DFT results

Task: estimate the r2SCAN+rVV10 result for a surface Ru atom (bonded to O and 9 Ru, and to Ti of the adsorbate; 1.2 Å below the adsorbate-free surface's top heavy atom) beside reacted TiI4 (split into ITi (on O and Ru) and 3 × I (on Ru)) on Ru(0001), with a quarter layer of O in hcp hollows (2×2) (coverage 0.99 per nm²) (remark: other products may be lower).
Answer: Ru–O bond length 2.11 angstrom, d_min(Ru–Ru) 2.58 angstrom, longest Ru–Ru bond length 2.74 angstrom and surface–adsorbate Ru–Ti bond length 2.59 angstrom